Simulation summary

crystal  symmetry  functional  calculated band-gap energy [eV]
SrLa7  Immm, No. 71  vdW-DF2  0.00